First-principles data

CuMgZn2S4 (space group I-42m) by r2SCAN -> size of the Mg NMR quadrupolar coupling CQ 0.868 MHz, Mg NQR frequency ν_NQR (highest line) 0.260 MHz, EFG Vzz (Zn) 0.21 ×10²¹ V/m², asymmetry parameter of the electric field gradient at Zn 0.00, size of the Zn NMR quadrupolar coupling CQ 0.628 MHz, Zn NQR frequency ν_NQR (highest line) 0.188 MHz
CuTaO3 (space group Pnma) by r2SCAN -> size of the Ta NMR quadrupolar coupling CQ 561 MHz, Ta NQR frequency ν_NQR (highest line) 114 MHz